Relaxed structures from a DFT study of a free-standing (100) film of 6 cation layers cut from polar orthorhombic (Pca21) Hf0.5Zr0.5O2; polar axis c, Hf and Zr in alternate planes, 1×2 cell, bare, doped with 1 Mg for Hf and 1 O vacancy per 51 Å² cell

They can include metastable forms, forms that only their symmetry keeps from distorting, and reference structures, such as a clean host or a free molecule. Many lattices were held, and may come from another functional. Learned potentials proposed many of the starting structures, and made any amorphous part.

A film (11 Hf, 1 Mg, 47 O and 12 Zr atoms), relaxed in r2SCAN+rVV10:
71
Lattice="5.0387 0 0 0 10.1229 0 0 0 29.3" pbc="T T F"
O 4.834 0.656 7.012
O 4.873 5.797 6.99
O 2.322 3.004 7.165
O 2.347 8.103 7.253
Zr 1.106 4.516 7.843
Zr 1.081 9.564 7.919
Hf 3.626 1.844 8.129
Hf 3.664 6.911 8.17
O 4.878 3.293 8.701
O 4.908 8.341 8.847
O 2.548 5.385 8.989
O 2.515 0.328 9.091
O 0.004 0.681 9.642
O 0.039 5.734 9.61
O 2.688 2.722 9.899
O 2.698 7.776 10.027
Zr 3.954 4.232 10.481
Zr 3.923 9.346 10.574
Hf 1.438 1.49 10.879
Hf 1.376 6.586 10.918
O 0.205 3.001 11.404
O 0.066 8.025 11.549
O 2.551 5.095 11.761
O 2.447 10.059 11.887
O 0.018 5.364 12.177
O 4.971 0.37 12.273
O 2.379 2.413 12.56
O 2.107 7.357 12.864
Zr 1.092 3.885 13.228
Zr 0.968 8.986 13.312
Hf 3.664 6.142 13.402
Hf 3.544 1.132 13.597
O 4.804 2.674 14.089
O 4.468 7.817 14.194
O 2.446 4.948 14.475
O 2.451 9.773 14.592
O 4.947 5.116 14.784
O 5.016 0.111 14.953
O 2.539 2.229 15.153
Zr 3.879 3.689 15.866
Mg 1.268 5.777 16.065
Zr 4.115 8.674 16.086
Hf 1.444 0.935 16.218
O 0.771 7.647 16.459
O 0.105 2.353 16.809
O 2.548 4.677 17.114
O 2.742 9.805 17.173
O 0.007 4.802 17.433
O 3.14 7.295 17.42
O 0.155 9.817 17.669
O 2.527 2.067 17.8
Zr 1.527 8.3 18.349
Zr 1.179 3.425 18.461
Hf 3.72 5.755 18.632
Hf 3.73 0.774 18.819
O 0.305 6.948 19.179
O 0.173 2.005 19.501
O 2.407 4.559 19.652
O 2.33 9.672 19.694
O 2.676 7.118 20.122
O 4.897 4.637 20.193
O 2.697 1.981 20.502
O 4.763 9.81 20.47
Hf 1.192 5.962 21.006
Hf 1.139 0.929 21.234
Zr 3.648 3.503 21.349
Zr 3.528 8.553 21.337
O 4.995 7.219 21.932
O 0.032 2.3 22.182
O 2.394 4.829 22.188
O 2.258 9.724 22.31
